First-principles data

Formula	Symmetry	Case	Theory	Remark	Result
Co2Ni3Al2	C2/m	(100) surface, 11.2 Å film	DFT-PBEsol	-	mean density of states in a window of roughly ±0.2 eV centred on E_F 1.056 states/eV per atom; spin polarisation of the electronic states near the Fermi level -44.44 %; maximum site-projected spin moment 1.538 Bohr magnetons
I2Se2Zr	C2/m, no. 12	-	rVV10	-	E_form -1.07 eV/atom
In4AlAs5	I-4	(100) surface, 4.7 Å film	DFT-PBEsol	-	surface energy σ 0.89 J m-2
Ag4AuSn	C2/m, no. 12	-	DFT (r2SCAN)	-	average bond length from Ag to its 12 closest atoms 2.958 Å; average bond length from Au to its 12 closest atoms 2.960 Å
MoNb4S10	R3m, no. 160	-	rVV10	-	mean density of states in a window of roughly ±0.4 eV centred on E_F 0.599 states/eV per atom
Tl2O2ClBr	Pmm2	-	rVV10	-	bulk modulus 32 GPa
D019 Co3Pt	-	(0001)-oriented surface, 8.2 Å slab	PBEsol+DMFT	-	long-time d-shell moment in the paramagnet (maximum over sites) 1.409 Bohr magnetons; max. instantaneous d moment 1.842 Bohr magnetons; quasi-particle mass in units of the bare band mass 3.303
Y5Ge3	P63/mcm	Sn substituting for Ge, 1 in 12	r²SCAN+rVV10	-	mean density of states in a window of roughly ±0.4 eV centred on E_F 0.529 states/eV per atom
MgPb5S3Se3	P4/mmm, no. 123	-	DFT-PBEsol	doubtful: the gap is so narrow that the bands may be inverted	CBM effective mass 0.21 m₀
AsGe2Mg2PSb2	C2, no. 5	-	PBEsol+D3	-	CBM effective mass 0.06 m₀
SrScPt2Zn	I-4m2	(100) surface, 8.3 Å film	hybrid DFT (HSE06)	-	work function 3.29 eV
Hg3STe2	I-4m2	Cl substituting for S, 1 in 5	DFT-PBEsol	-	cell parameter a 4.539 Å; cell length c 18.82 Å; average distance from the dopant site to its 4 nearest neighbors 3.119 Å; per-atom volume change ΔV/V_0 2.675 %
sodium tellurite	P21/c, no. 14	substitutional N impurity at the O site (NO) (site 3 of 3), 1/24 substitution	hybrid DFT (HSE06)	-	calculated widest band gap in the vicinity of the Fermi level 2.284 eV; calculated ε(lowest unoccupied) − ε(highest occupied) 2.085 eV; net spin magnetic moment per cell 1 Bohr magnetons; maximum site-projected spin moment 0.671 Bohr magnetons
Sr3Ga3Si2SbO14	P321	Cd substituting for Ga, 1 in 6	DFT (r2SCAN)	-	net spin magnetic moment per cell 1 Bohr magnetons; maximum site-projected spin moment 0.221 Bohr magnetons
Pb4SSeTe2	Cmmm, no. 65	-	DFT (r2SCAN)	doubtful	hole conductivity effective mass (directional harmonic mean) 0.107 m₀
C2Ge3Sn	P3m1, no. 156	-	DFT-PBEsol	-	atomic volume 16.8 Å³ per atom
O6Ti2W	-	(10-10) thin film, slab thickness of about 13 Å, indexed in the ordered cell, Ti atoms nearest the surface replaced with V	DFT (r2SCAN)	-	mean density of states in a window of roughly ±0.2 eV centred on E_F 0.294 states/eV per atom; spin polarisation of the electronic states near the Fermi level 87.01 %; maximum site-projected spin moment 2.061 Bohr magnetons
AlC2InV4	P-6m2, no. 187	neutral antisite Al on the vanadium sublattice (Al_V) (site 2 of 2), simulation box of 32 atoms	DFT-PBEsol	-	mean density of states in a window of roughly ±0.4 eV centred on E_F 0.559 states/eV per atom
AgZn4	I4/mmm	-	DFT-PBEsol	-	bulk modulus 96 GPa
Ge2IrTi2	C2/m, no. 12	substitutional As impurity at the Ge site (AsGe) (4-fold site), 1/12 substitution	optB88-vdW	doubtful: it includes the strain energy of another functional's geometry	ΔE_sub 0.28 eV
AlAs4B2Ga	Amm2, no. 38	substitutional In impurity at the Al site (InAl), 1/4 substitution	r²SCAN+rVV10	doubtful: it includes the strain energy of another functional's geometry	ΔE_sub 1.10 eV
SSe7Zn8	R3m, no. 160	-	hybrid DFT (HSE06)	-	calculated widest band gap in the vicinity of the Fermi level 2.445 eV; calculated ε(lowest unoccupied) − ε(highest occupied) 2.445 eV
Hg2Mo2NiIr3	I4mm	-	optB88-vdW	doubtful: it includes the strain energy of another functional's geometry	E_form 0.03 eV/atom
CoGe2Nd	Cmcm, no. 63	-	DFT (r2SCAN)	-	calculated bandgap 0.00 eV
In2PSb	I-42d, no. 122	-	rMS-RPBEl	-	calculated E_g (direct) 0.209 eV
InLaPdPt	P-6m2, no. 187	(11-20)-oriented surface, 4.6 Å slab	hybrid DFT (HSE06)	-	calculated bandgap 0.00 eV
AgFPbSe	P4/nmm, no. 129	neutral H in an interstitial position (H_i), 32-atom supercell, elemental reference states	DFT-PBEsol	-	formation energy 1.32 eV
AuGa3Sc4	P4/mmm, no. 123	(110)-oriented surface, 9.4 Å slab	r²SCAN+D3(BJ)-ATM	doubtful: it includes the strain energy of another functional's geometry	surface energy σ 1.40 J m-2
Au3Cu4Rh	C2/m, no. 12	(100)-oriented surface, 8.0 Å slab	DFT (r2SCAN)	doubtful	mean density of states in a window of roughly ±0.2 eV centred on E_F 0.437 states/eV per atom
AsC2GaTi4	P-6m2, no. 187	-	SevenNet-0 (machine-learned potential)	-	bulk modulus 141 GPa
Ta10W	C2/m	(001) surface, 18.5 Å film	DFT (r2SCAN)	-	mean density of states in a window of roughly ±0.2 eV centred on E_F 1.191 states/eV per atom
AgTi2	I4/mmm, no. 139	-	DFT-PBEsol	-	mean density of states in a window of roughly ±0.4 eV centred on E_F 0.797 states/eV per atom